Calculated properties

Calculations on selenium replacing oxygen (Se_O) in IGZO (InGaZnO4) (P2/m) (with an ordered cation distribution, O site with local environment 1 Ga + 3 In, mean neighbour distance 2.15 Å, net spin moment 1 μB when the charge is +1 and 0 μB when it is 0, in a metastable geometry when it is +1) with HISS + one-dimensional multiphonon theory with HSE06 coupling (remark: one charge is never the lowest (negative U); other routes probably dominate; depends on where the coupling is taken; such values missed their lab check badly, and real capture can be far faster) yield a direct NMP electron capture cross section, 300 K, charge state +1 of 1e-24 cm². With LDA, we obtain for polar orthorhombic (Pca21) HfO2 with Dy on 6.25% of the cation sites and compensating vacancies on 1.56% of the O sites (stress-free, one quasi-random Hf30Dy2O63 cell) (remark: not checked against measurements) an arithmetic mean of the Voigt and Reuss bulk moduli of 229 GPa and an isotropic aggregate shear modulus, (GV + GR)/2 of 110 GPa. Calculations on N on Ge's site in diamond-cubic Ge (Fd-3m) (charge -1, no free-carrier scattering, 1e20 defects/cm³) with PBEsol (partly with r2SCAN force constants) + T-matrix and Boltzmann transport (remark: the same calculation in r2SCAN missed its lab check on dopants that give free carriers; from a small supercell, whose images affect the defect strongly; the host's gap nearly or wholly closes in this functional; the force constants are rough) yield a phonon thermal conductivity kph at 300 K for a Casimir length of 20 nm of 6.20 W/m-K, a phonon thermal conductivity kph at 300 K for a Casimir length of 100 nm of 12.2 W/m-K and a phonon thermal conductivity kph at 300 K for a Casimir length of 1000 nm of 21.5 W/m-K. With HSE06-D3(BJ)//r2SCAN+rVV10, we obtain for the reaction O-H* + AlMe2(OiPr) → O-AlMe2* + iPrOH (AlMe2(OiPr) = isopropoxodimethylaluminium) at a full inhibitor layer of acetic acid (bound by AcOH + OH* → C2H3O2* + H2O; 3.4 per nm²) on amorphous SiO2 surface with an OH density of 4.1 nm⁻² (slab cell with a surface area of 1.45 nm²) (remark: not checked against measurements; one patch of a glass that a learned potential made; the slab has a lower form) an ETS relative to the separated reactants of -0.49 eV, an energy barrier with respect to the adsorbed state of 0.95 eV, a ΔE, separated reactants → adsorbed products of -1.11 eV and an overall energy change of reaction from isolated reactants to isolated products of -0.74 eV. Calculations on the aqueous Si(OH)2F-CH2SiH3 + H2O reaction (Si–C cleavage, cluster model of SiC or SiCO) (model with 3 extra explicit waters, reacting associatively in pure water) with r2SCAN-D4/SMD//B3LYP-D4 (remark: this method missed its lab check; in ωB97M-V/SMD it lies below a neighboring minimum, so is no barrier from that side) yield a free energy of TS1 with respect to the isolated reactants at 25 °C (Si–O formation with 3 H transfers) of 65.6 kJ mol⁻¹. Calculations on rhodium metal (Rh) (Fm-3m) ((100) biaxial tension, equal in-plane strains, zero out-of-plane normal stress) with r²SCAN (remark: run without spin, though a magnetic state lies lower at the highest stress; past the first instability in r2SCAN) yield an in-plane normal stress component parallel to [010] at the stress maximum (positive if tensile) of 23.5 GPa, an in-plane normal stress perpendicular to [010] at maximum stress (tension positive) of 23.5 GPa, a d_min(Rh–Rh) at peak stress (neighbor pairs of the unstrained lattice) of 2.7 Å and a length of the longest original Rh–Rh bond at the stress maximum of 2.94 Å. Calculations on the band of the symmetric N-H stretch of hydrogen-bonded NH2 bonded to Si (6 modes per cell) on β-Si3N4(10-10) surface terminated with 4.5 NH2 and 4.5 NH per nm² (A_cell = 1.3 nm²) with r2SCAN+rVV10 (remark: such values missed their lab check in r2SCAN+rVV10; rough for a hydrogen-bonded group) yield an anharmonic frequency (Morse estimate) of 3253 cm^-1. Calculations on AsH3 adsorbed on amorphous Al2O3 surface with an OH density of 7.2 nm⁻² (at a gas pressure of 10 Pa, in a 1.11 nm² simulation cell) with transition-state theory on ωB97M-V//r2SCAN+rVV10 (remark: not checked against measurements; one patch of a glass that a learned potential made; the slab has a lower form) yield a log10 θeq of the intact molecule at 250 °C, neglecting reactions of -7.8. With PBE0-D3(BJ)//ωB97X-D3(BJ), we obtain for the pre-reaction complex of the gas-phase insertion TiF4 + SiF2 → Ti(SiF3)F3 (multiplicity = 1) (remark: not checked against measurements) an enthalpy change from the free reactants at 298 K of -21.2 kJ mol⁻¹. With ωB97M-V//PBE0-D3(BJ), we obtain for the gas-phase reaction Sc(NMe2)3 → ScH(NMe2)2 + MeN=CH2 (remark: not checked against measurements; the saddle lies below the separated products) a ΔH^‡(298 K), single step of 110.6 kJ mol⁻¹, a ΔG‡ (298 K, 1 bar), one step of 108 kJ mol⁻¹, a ΔG‡ (500 K, 1 bar), one step of 107 kJ mol⁻¹ and a ΔG‡ (700 K, 1 bar), one step of 106 kJ mol⁻¹. Calculations on the reaction CH3C(C)O* → CH3CC* + O* on Al-terminated RuAl(100) with harmonic transition-state theory on optB88-vdW//rev-vdW-DF2 (remark: the same calculation in rev-vdW-DF2 missed its lab check on barriers) yield a log10 of the forward rate constant in s⁻¹ at 200 °C of -0.5, a log10 of the forward rate constant in s⁻¹ at 300 °C of 1.9, a log10 of the forward rate constant in s⁻¹ at 400 °C of 3.5 and a log10 of the backward rate constant in site⁻¹ s⁻¹ at 300 °C and unit coverages of 2.6. With ωB97M-V//ωB97X-D3(BJ), we obtain for the precursor complex in the gas-phase ligand metathesis of TaF5 with SiH2Cl2 giving TaClF4 and SiH2ClF (multiplicity = 1) (remark: not checked against measurements) an enthalpy change from the free reactants at 298 K of -32.0 kJ mol⁻¹. Calculations on an In atom (bonded to 3 C, and to O of the surface) of intact adsorbed InMe3 on TiN(111), with a full layer of O in the places of the next N, and H on one O in three (coverage 1.08 per nm²) with PBEsol ΔSCF on r2SCAN+rVV10 geometries (remark: not checked against measurements; an idealized termination; the hole is probably overscreened in this small cell) yield a core-level In 3d5/2 binding-energy shift (relative to In bonded to 3 C in gaseous InMe3, after adding the adsorbate-free surface's work function) of -2.62 eV. With RPBE//rev-vdW-DF2, we obtain for CH3 adsorbed on the Cu(111) surface (remark: the same calculation in rev-vdW-DF2 missed its lab check) a ΔE_ads (negative for stable adsorption) of -1.05 eV and a formation energy (reference species: CH4(g), H2(g)) of 1.32 eV. Calculations on Ir-terminated MnP-type IrSi(101) with a flat, clean surface (cut with its top layer 0.21 Å above the next (Si) layer, primitive surface cell) with r²SCAN yield a relaxation of the surface layer spacing d12 (positive if it expands) of -76.0 %. Calculations on hydrogen trapped by the silicon vacancy in palladium silicide (Pd2Si) (P-62m) (lowest-energy Si site) with r²SCAN (remark: not checked against measurements) yield a log₁₀ cv for 50% H trapping at 100 °C (cv in vacancies per host atom) of -10.9, a log₁₀ cv for 50% H trapping at 400 °C (cv in vacancies per host atom) of -6.2 and a log₁₀ cv for 50% H trapping at 800 °C (cv in vacancies per host atom) of -4.0. Calculations on the (0001) surface of Ni2Al3 (P-3m1) (outer planes as cut: Al/Ni/Al/Ni at depths of 0.0/1.0/1.7/2.4 Å, axes: 4.0 × 4.0 × 4.9 Å) with RPBE//rev-vdW-DF2 (remark: not checked against measurements) yield a surface energy γ of 1.57 J/m2. With r2SCAN+rVV10, we obtain for an MFM capacitor of tetragonal (P4mm) PbTiO3 (001) with its VN(001) top and bottom electrodes shorted (17 cation planes thick, ending in PbO, rock-salt VN strained to fit the film, abrupt single-domain model, planes counted from the interface that the polarization points away from) (remark: not checked against measurements; the electrode is strained by up to 5.3%) a PDOS of cation plane 7 at the Fermi level of 0.0015 per eV per cation, a PDOS of cation plane 8 at the Fermi level of 0.13 per eV per cation, a PDOS of cation plane 9 at the Fermi level of 0.0013 per eV per cation, a PDOS of cation plane 10 at the Fermi level of 0.12 per eV per cation, a PDOS of cation plane 11 at the Fermi level of 0.0017 per eV per cation and a PDOS of cation plane 12 at the Fermi level of 0.16 per eV per cation. With r²SCAN, we obtain for H at the Σ3 (111)[1-10] symmetric tilt grain boundary in fcc Ir (substituting for Ir 3.5 Å from the boundary plane, one solute atom per 0.77 nm²) (remark: this method missed its lab check; the solute relaxes over 1 Å off that site) a solute segregation energy, referenced to an interstitial site in bulk Ir (negative values favour segregation) of 0.50 eV. With r²SCAN, we obtain for an In atom (neighbours O at 2.06, 2.10, 2.15, 2.23 and 2.33 Å; nearest metal In at 2.96 Å; 2.34 Å from the defect) at an O vacancy (charge +1; the missing O was bonded to 2 In and 1 Ga; nearest metals Ga at 2.0 Å, In at 2.3 Å, In at 2.7 Å, Zn at 3.6 Å and Ga at 3.8 Å) in amorphous oxide with a metal composition of In:Ga:Zn = 10:1:1 (remark: not checked against measurements; a learned potential made the glass; this method's Ga and In couplings were 30 to 70% too small in two measured radicals; the isotropic part lacks core polarization; this form is never the stable one in HSE06) an isotropic part of the ¹¹⁵In hyperfine tensor of 441 MHz, a principal ¹¹⁵In hyperfine coupling constant of least magnitude of 417 MHz, a second-strongest principal hyperfine coupling to the indium-115 nucleus of 418 MHz and a largest-magnitude principal value of the ¹¹⁵In hyperfine tensor of 488 MHz. Calculations on interstitial O at the asymmetric 86° grain boundary (8 -9 1 5)/(4 -3 -1 -15) in hcp Ru (site ranked 136 of 143 from the most stable by a learned potential, 0.97 solute atoms per nm²) with PBEsol + Landauer transport (remark: the same calculation in r2SCAN missed its lab check on pure metals' clean boundaries) yield a solute contribution to the specific grain boundary resistance of 0.030 fΩ m², a specific resistance (resistance × area) of 0.846 fΩ m², an average electron reflection coefficient, incident from the (8 -9 1 5) grain of 55.1 %, an average electron reflection coefficient, incident from the (4 -3 -1 -15) grain of 60.9 % and a Landauer–Büttiker conductance per unit area of 0.6857 ×10¹⁵ S/m². With r2SCAN-D4//ωB97X-D3(BJ), we obtain for the dissociative attachment process e + HN3 → H⁻ + NNN in the gas phase (parent molecule: hydrazoic acid) (remark: not checked against measurements) a thermochemical threshold at 0 K of 2.95 eV. Calculations on the aqueous conversion of [La(C2H4O7P2)(H2O)5]⁻ (distorted dodecahedral, singlet, ligand bound by 3 phosphoryl O, protonated at alcohol O) to [La(C2H4O7P2)(H2O)4]⁻ (pentagonal bipyramidal, singlet, ligand bound by 3 phosphoryl O, protonated at alcohol O) (balanced by liquid water; ligand, in any protonation state: 1-hydroxyethane-1,1-diphosphonate) with ωB97M-V/SMD//B3LYP-D4 with no outer waters (remark: not checked against measurements) yield a ΔG⦵ at 25 °C of -8.6 kJ mol⁻¹. Calculations on the reaction Hf-N + NH3 → Hf-NH2 + H-N of one molecule with one Hf-N bond in glassy Hf2Si2O5N2 (one bond chosen as representative, 2.33 Å long, coordination 6 O + 1 N at the attacked Hf and 1 Si + 3 Hf at the leaving N, angles to the bond at that N 90°, 101°, 114°) with rev-vdW-DF2 on r2SCAN+rVV10 geometries (remark: barely checked against measurements; a learned potential made the glass; other bonds change too; probably about 0.2 eV too low, to judge by coupled cluster on molecules; the search is unsure in glasses with a metal; includes a lasting rearrangement of the glass) yield a saddle-point energy (isolated molecule + pristine glass taken as zero) of 2.07 eV. Calculations on CHCHCHCHCHCH2CHC adsorbed on Al-terminated θ-CuAl2(001) with rev-vdW-DF2 yield a net charge of the adsorbed species by Bader analysis of -4.29 e, a ΔΦ (after minus before adsorption) at one adsorbate per 1.46 nm² of -0.08 eV and a harmonic ν_max of the adsorbate of 2993 cm^-1. With r2SCAN+rVV10, we obtain for Y,Nb-codoped polar orthorhombic ZrO2 (Pca2₁) with 6.25% Y and 6.25% Nb on the cation sites (0 GPa, Zr28Y2Nb2O64 quasirandom supercell, single configuration) a Born effective charge Z* of Y (average) of 4.04 e, a Born effective charge Z* of Zr (average) of 5.39 e, a Born effective charge Z* of Nb (average) of 6.26 e and a Born effective charge Z* of O (average) of -2.68 e. With rev-vdW-DF2 on r2SCAN+rVV10 geometries, we obtain for the reaction Si-C + HCl → Si-Cl + H-C of one molecule with one Si-C bond in organosilicate glass (SiCOH) with CH2 as a quarter of its bridges (modelled as Si32C16O48H32) (lowest found in a search over such bonds) (remark: the same calculation in r2SCAN+rVV10 missed its lab check on reaction energies; the glass is a bond-switching model) a net reaction energy E_rxn (reference: molecule in vacuum and empty glass matrix, negative values favorable) of -1.01 eV. With r2SCAN ΔSCF on r2SCAN+rVV10 geometries, we obtain for an N atom (bonded to 3 H, and to Al of the surface; donating an H bond to N) of intact adsorbed NH3 on AlN(10-10) (clean surface) (coverage = 1.08/nm2) (remark: its lab check passed, but had no case like this) a binding energy Eb of the nitrogen 1s level with respect to the vacuum level of the surface without adsorbates (calibrated to one measured line) of 405.73 eV, a ΔBE(N 1s) vs. the substrate peak of 4.62 eV, a N 1s initial-state shift vs. the substrate line of 3.02 eV and a final-state contribution to the N 1s core-level shift relative to the substrate peak of 1.60 eV. With harmonic transition-state theory on rev-vdW-DF2, we obtain for Ta(NH)I4* → Ta(NH)I3* + I* on the N-terminated ε-TaN(10-11) surface (remark: this method missed its lab check on barriers; a reactant or product has no intact minimum) a log10 of the forward rate constant in s⁻¹ at 200 °C of 11.9, a log10 of the forward rate constant in s⁻¹ at 300 °C of 12.0 and a log10 of the forward rate constant in s⁻¹ at 400 °C of 12.0. Calculations on an unsupported (-101) nanosheet comprising 16 cationic layers of m-Hf0.5Zr0.5O2 (P21/c) (alternating Hf and Zr planes, bare surfaces) with one-shot HSE06 on r2SCAN+rVV10 orbitals and geometries (remark: not checked against measurements) yield a surface energy γ (mean of both faces) of 1.40 J/m2 and an energy with respect to the bulk monoclinic (P21/c) phase of 191.1 meV per cation. With r2SCAN+rVV10, we obtain for Hf(NMe2)4 adsorbed on bare RuO2(110) (molecular adsorbate, areal density 0.85 nm⁻²) (remark: partly dissociated, with a bond stretched by over 18%; the slab's magnetism is unchecked; the slab's magnetism is probably much exaggerated; at best metastable, as a reacted form is lower in r2SCAN+rVV10) a shortest Hf-Ru bond length between adsorbate and surface of 2.69 Å, a shortest Hf-O bond length between adsorbate and surface of 2.08 Å, a shortest N-Ru bond length between adsorbate and surface of 2.15 Å, a largest change in d(Hf–N) from the free to the adsorbed molecule of 0.371 Å, a largest change in d(C–N) from the free to the adsorbed molecule of 0.029 Å and a largest change in d(C–H) from the free to the adsorbed molecule of -0.025 Å. Calculations on the hydrogen interstitial (H_i) in zinc-blende boron phosphide (1×10²⁰ cm⁻³ of defects in the -1 charge state, neglecting phonon-carrier scattering) with PBEsol (partly with r2SCAN force constants) + T-matrix and Boltzmann transport (remark: the same calculation in r2SCAN missed its lab check on dopants that give free carriers; from a small supercell, whose images affect the defect strongly) yield a phonon thermal conductivity kph at 300 K for a Casimir length of 20 nm of 29.1 W/m-K, a phonon thermal conductivity kph at 300 K for a Casimir length of 100 nm of 74.2 W/m-K and a phonon thermal conductivity kph at 300 K for a Casimir length of 1000 nm of 167 W/m-K.